{"compound": "AgS2TaO7", "space_group": "Cmcm", "system": "-1.6% biaxial strain in the (100) plane", "method": "r2SCAN+D3(BJ)", "volume [Å³/atom]": 13.4}